Computed values

| crystal | system | method | B–O(carboxyl) Wiberg bond index | minimum B–OH Wiberg bond order | maximum B–OH Wiberg bond index |
|---|---|---|---|---|---|
| aqueous [B(C2H3O2)(OH)2] | trigonal planar, singlet, ligand bound by 1 carboxyl O; ligand, in any protonation state: acetate | ωB97M-V/SMD//B3LYP-D4 with no outer waters | 0.83 | 1.04 | 1.05 |